First-principles data

| compound | space group | theory | ΔEf [eV per atom] |
|---|---|---|---|
| CaPd6Au5 | Immm | DFT-r2SCAN | -0.3 |
| Sc4N2Se3 | C2/m | DFT-r2SCAN | -2.0 |
| Zr2RhPd | Amm2 | DFT-r2SCAN | -0.8 |
| Cu2Te2O5Br2 | No. 81 | DFT-r2SCAN | -0.9 |